crystal, space group, case, method, remark, result
Nb₆CoAl, "Pm3̄, no. 200", -, r2SCAN meta-GGA, -, mean local plus induced spin moment per Co atom 1.03 μ_B
Y₄IrSe₂S, "Imma, no. 74", -, r2SCAN meta-GGA, -, zz component of the Ir electric-field-gradient tensor in its principal axis system -26.9 ×10²¹ V/m²; quadrupole asymmetry parameter for iridium 0.04; modulus of the iridium nuclear quadrupole coupling e²Qq/h 530 MHz; highest ν_NQR(Ir) 265 MHz
Ni₆IrPt, "P4/mmm, no. 123", -, r²SCAN + spin-orbit coupling, -, orbital magnetic moment of iridium with spins along c 0.174 μ_B; mL(Ir) with spins along the a direction 0.170 μ_B; mL(Pt) with spins along the a direction 0.118 μ_B
La₅B₄N₉, "Pbcm, no. 57", conduction electrons, HSE06 hybrid DFT, -, 900 K Seebeck coefficient when doped to 1e+18 carriers per cubic centimeter -695 μV K⁻¹; 900 K Seebeck coefficient when doped to 1e+19 carriers per cubic centimeter -496 μV K⁻¹; 900 K Seebeck coefficient when doped to 1e+20 carriers per cubic centimeter -300 μV K⁻¹; 900 K Seebeck coefficient when doped to 1e+21 carriers per cubic centimeter -114 μV K⁻¹
K₃PuO₄(OH)₂·2H₂O, "P2₁/c, no. 14", temperature: 300 K, r2SCAN meta-GGA, -, τ_median of heat-conducting phonons 4.6 ps
LaFe₉Si₄, "I4/mcm, no. 140", "neutral Si vacancy (VSi), in the silicon-rich limit", r2SCAN meta-GGA, -, defect formation energy without geometry optimisation 3.07 eV
CaCu5-type LaCo5, P6/mmm, -, r2SCAN meta-GGA, -, bulk resistivity times mean free path along the axis where the product is largest 13.0 ×10⁻¹⁶ Ω m²; spin polarization of the current 34 %
Lu₂Ru₁.₂₅Sn₀.₇₅O₇, "Fd3̄m, no. 227", random solid solution, r2SCAN meta-GGA, -, net spin moment ms 0.00 μB per atom
KO₂, "Immm, no. 71", -, r2SCAN meta-GGA, -, average Bader volume of K 18.5 Å^3; average Bader volume of O 15.9 Å^3
MnCoGa₂, "P4/mmm, no. 123", -, r²SCAN + spin-orbit coupling, -, orbital magnetic moment of manganese with spins along c 0.019 μ_B; orbital magnetic moment of cobalt with spins along c 0.025 μ_B; mL(Mn) with spins along the a direction 0.010 μ_B
Ca₂Ir₂Si₂B, "C2/m, no. 12", iridium-193 Mössbauer spectra, r2SCAN meta-GGA, -, quadrupole splitting ΔEQ of Ir 1.11 mm/s; zz component of the Ir electric-field-gradient tensor in its principal axis system 6.30 ×10²¹ V/m²; quadrupole asymmetry parameter for iridium 0.95
R3m NiS(11-20) on Pnnm RuP2(010), -, -, r²SCAN+rVV10 with HSE06 band edges, this method failed a lab check: a barrier's change between two metals on one substrate, electron injection barrier -0.07 eV; hole injection barrier 1.11 eV